| Compound | Case | Functional | Remark | Result |
|---|---|---|---|---|
| AlI3* → AlI2* + I* on Mo(111) | - | r2SCAN+rVV10//rev-vdW-DF2 | the same calculation in rev-vdW-DF2 missed its lab check; it probably has a faster way to split | activation barrier from the adsorbed reactant 0.07 eV; energy of the transition state relative to the gas-phase reactant -5.02 eV |
| reaction Ir(EtCp)(cod)* → Ir(cyclo[CCH2CH2CHCHCH2CH2CH])(EtCp)* + H* on Ir(111) precovered with 7.4 O per nm² | 1.61 nm² cell, cod: 1,5-cyclooctadiene | RPBE//rev-vdW-DF2 | includes a transfer of charge that depends on the cell, and is probably overstated; the reactant is unbound in this method, so this means little | activation barrier from the adsorbed reactant 1.77 eV |
| Ni(cyclo[C(CHCH3)CHCHCHCH])* → Ni* + cyclo[C(CHCH3)CHCHCHCH]* on Si-terminated NiSi2(111) | - | r2SCAN+rVV10//rev-vdW-DF2 | the same calculation in rev-vdW-DF2 missed its lab check; a bond is so stretched that an adsorbate may be little more than its pieces | activation barrier from the adsorbed reactant 0.09 eV |
| reaction Ru(Me-amd)2(CO)* → Ru(Me-amd)2* + CO* on Ru(10-11) | Me-amd: N,N'-dimethylacetamidinate | r2SCAN+rVV10//rev-vdW-DF2 | the same calculation in rev-vdW-DF2 missed its lab check | activation barrier from the adsorbed reactant 0.25 eV |